First-principles data

β-silicon nitride, (Al_Si–C_Si) defect complex, charge 0, spin 1/2, about C1 symmetry, nucleus: N with 2 Si at 1.72 Å, with the most spin by PBEsol on HSE06 geometries => a_iso(¹⁴N) 17.3 MHz, ¹⁴N anisotropic hyperfine constant b (A∥ = a + 2b) 29.8 MHz, e²Qq/h (¹⁴N) 3.90 MHz, integrated spin magnetization in the atom's Voronoi volume 0.623 electrons
GaN (gallium(III) nitride), (Vac_Ga–Vac_N) defect complex, charge +1, spin 1/2, about C1 symmetry, nucleus: N with 4 Ga at 1.95 Å, 2.98 Å from the atom with the most spin by DFT-HSE06 => a_iso(¹⁴N) 4.29 MHz, ¹⁴N anisotropic hyperfine constant b (A∥ = a + 2b) 2.15 MHz, e²Qq/h (¹⁴N) -0.12 MHz, EFG asymmetry (Vxx − Vyy)/Vzz 0.67, integrated spin magnetization in the atom's Voronoi volume 0.037 electrons, site-projected net spin of s character (PAW sphere) 0.002 electrons